DFT-PBEsol run on monoclinic Bi₃TeSe₃ (P2₁/m), Sb on the Bi site (next to 4 Se and 2 Te), 1 out of 12 finished: electronic density of states near the Fermi level (within about 0.4 eV) = 0.300 states/eV per atom
DFT (LDA) run on tetragonal TiCu₆GeSe₈ (I-4m2), neutral Cu on the Se site (next to 3 Cu and 1 Ge), cell size N_atoms = 32 finished: electronic density of states near the Fermi level (within about 0.4 eV) = 0.500 states/eV per atom
DFT-HSE06 run on hexagonal W₂Cr₂CN₃ (P-6m2), Mo on the W site, x_Mo = 25% finished: electronic density of states near the Fermi level (within about 0.4 eV) = 0.414 states/eV per atom
DFT-HSE06 run on rock-salt indium phosphide (remark: doubtful) finished: electronic density of states near the Fermi level (within about 0.4 eV) = 0.326 states/eV per atom
TM run on tetragonal Au₆Si (P4/mmm), neutral Si vacancy, cell size N_atoms = 28 finished: electronic density of states near the Fermi level (within about 0.4 eV) = 0.305 states/eV per atom
optPBE-vdW run on tetragonal Ba₂Pd₄AuSn₃ (P-4m2) finished: electronic density of states near the Fermi level (within about 0.4 eV) = 0.540 states/eV per atom
DFT-r2SCAN run on rhombohedral FeCo₃PtNi₃ (R-3m), neutral Co on the Pt site, cell size N_atoms = 32 finished: electronic density of states near the Fermi level (within about 0.4 eV) = 0.854 states/eV per atom, spin polarization around the Fermi energy = -69.77 %, net spin magnetic moment per cell = 45.38 μ_B, largest atomic spin magnetic moment = 3.097 μ_B
rMS-RPBEl run on cubic Cu₆InO₈ (Fm-3m), Cd on the In site, 1 out of 4 finished: electronic density of states near the Fermi level (within about 0.4 eV) = 0.436 states/eV per atom
vdW-DF3-opt1 run on monoclinic Ta₂MoAlN₂ (P2₁/m) finished: electronic density of states near the Fermi level (within about 0.4 eV) = 0.381 states/eV per atom
DFT-HSE06 run on Fe6PdPt (P4/mmm) finished: electronic density of states near the Fermi level (within about 0.4 eV) = 0.420 states/eV per atom, spin polarization around the Fermi energy = -62.64 %, largest atomic spin magnetic moment = 3.229 μ_B
DFT-PBEsol run on monoclinic PdAu₄In (C2/m), neutral Au vacancy (next to 7 Au, 3 In and 2 Pd), cell size N_atoms = 36 finished: electronic density of states near the Fermi level (within about 0.4 eV) = 0.324 states/eV per atom
DFT-PBEsol run on trigonal NbWIrO₉ (P3), neutral interstitial H, cell size N_atoms = 36 finished: electronic density of states near the Fermi level (within about 0.4 eV) = 0.321 states/eV per atom
r²SCAN+rVV10 run on rhombohedral MgSnIn₄S₈ (R3m), Pb on the In site (6-fold site), 1 out of 8 finished: electronic density of states near the Fermi level (within about 0.4 eV) = 0.138 states/eV per atom
HSEsol run on trigonal RuCu₈Al₃ (P3m1), neutral Al on the Cu site (site 2 of 8), cell size N_atoms = 36 finished: electronic density of states near the Fermi level (within about 0.4 eV) = 0.307 states/eV per atom
rMS-RPBEl run on cubic Laves phase LaIr₂ finished: electronic density of states near the Fermi level (within about 0.4 eV) = 0.747 states/eV per atom
LAK run on D019 MoIr₃ finished: electronic density of states near the Fermi level (within about 0.4 eV) = 0.610 states/eV per atom
DFT-r2SCAN run on cubic WRu₂Al (Fm-3m), neutral Ru on the Al site, cell size N_atoms = 32 finished: electronic density of states near the Fermi level (within about 0.4 eV) = 0.778 states/eV per atom
DFT-r2SCAN run on tetragonal Pt₂NiAl₃ (P-4m2), Fe on the Al site (site 1 of 3), 1 out of 12 finished: electronic density of states near the Fermi level (within about 0.4 eV) = 0.482 states/eV per atom, spin polarization around the Fermi energy = -6.57 %, net spin magnetic moment per cell = 3.995 μ_B, largest atomic spin magnetic moment = 3.404 μ_B
DFT-PBEsol run on hexagonal NbMoCN (P-6m2), neutral Mo vacancy, cell size N_atoms = 32 finished: electronic density of states near the Fermi level (within about 0.4 eV) = 0.414 states/eV per atom
DFT-PBEsol run on tetragonal LaIrAl₆ (P4/mmm), neutral Ir vacancy, cell size N_atoms = 32 finished: electronic density of states near the Fermi level (within about 0.4 eV) = 0.325 states/eV per atom
r²SCAN+D3(BJ)+SOC run on hexagonal Ca₅Bi₃O₁₂ (P-62m) finished: electronic density of states near the Fermi level (within about 0.4 eV) = 0.140 states/eV per atom
DFT (LDA) run on orthorhombic germanium monosulfide (Amm2), neutral interstitial H, cell size N_atoms = 24 finished: electronic density of states near the Fermi level (within about 0.4 eV) = 0.159 states/eV per atom
DFT-HSE06 run on tetragonal W₃P (I-42m), Se on the P site, x_Se = 25% finished: electronic density of states near the Fermi level (within about 0.4 eV) = 0.500 states/eV per atom
optB88-vdW run on tetragonal Ta₂Pt₉In (P4/mmm), neutral Ta on the Pt site (site 4 of 4), cell size N_atoms = 24 finished: electronic density of states near the Fermi level (within about 0.4 eV) = 0.518 states/eV per atom
DFT-r2SCAN run on Sc4Ru2GaSn (R-3m), Cd substituting for Ga, 1 in 4 finished: electronic density of states near the Fermi level (within about 0.4 eV) = 0.484 states/eV per atom
r²SCAN+SOC run on Nb6Mo5Cu (Immm) finished: electronic density of states near the Fermi level (within about 0.4 eV) = 0.692 states/eV per atom
HSE12s run on orthorhombic Y₇Pd₂Se₂ (Imm2) finished: electronic density of states near the Fermi level (within about 0.4 eV) = 0.717 states/eV per atom
DFT-r2SCAN run on orthorhombic TiNbW₂Al₁₂ (Pmmm), neutral Nb on the W site, cell size N_atoms = 32 finished: electronic density of states near the Fermi level (within about 0.4 eV) = 0.227 states/eV per atom
DFT-HSE06 run on Sr2RuRhO6 (R-3), Na substituting for Sr, 1 in 6 finished: electronic density of states near the Fermi level (within about 0.4 eV) = 0.128 states/eV per atom, spin polarization around the Fermi energy = -54.02 %, net spin magnetic moment per cell = 10 μ_B, largest atomic spin magnetic moment = 1.723 μ_B
vdW-DF run on A15 niobium-tin, Cu on the Nb site, 1 out of 24 finished: electronic density of states near the Fermi level (within about 0.4 eV) = 0.997 states/eV per atom
HSE12s run on hexagonal SrPdAs (P6₃/mmc), Ag on the Pd site, 1 out of 8 (remark: doubtful) finished: electronic density of states near the Fermi level (within about 0.4 eV) = 0.328 states/eV per atom
rMS-RPBEl run on tetragonal YW₄O₁₂ (I4/mmm), neutral interstitial H, cell size N_atoms = 34 (remark: doubtful: a missing or small moment may come from starting with too little spin, or none) finished: electronic density of states near the Fermi level (within about 0.4 eV) = 0.254 states/eV per atom